Simulation summary

formula & space group & functional & index of refraction at 589 nm for light polarized perpendicular to the c-axis & index of refraction for c-polarized light (589 nm) \\
\hline
NaAmW2O8 & I-4 & r²SCAN shifted to the HSE06 gap & 1.99 & 1.95 \\